DFT results

Task: estimate the a mean-field microkinetic model on rev-vdW-DF2 (worse than guessing on published processes) result for thermal ALD of Ir on Ir(111) using Ir(acac)(CO)2 and CH3CH2OH (doses: 10 Pa for 2 s then 100 Pa for 10 s, with 5 s purges, acac: acetylacetonate) (remark: this model missed its lab check; the model has no sink for the precursor's carbon, so any that stays limits growth; no growth of Ir, with solid C favoured; that may be false, as this functional puts deposition too far uphill).
Answer: net Ir gain per ALD cycle at a substrate temperature of 100 °C 0.00 atoms/nm² and net Ir gain per ALD cycle at a substrate temperature of 200 °C 0.00 atoms/nm²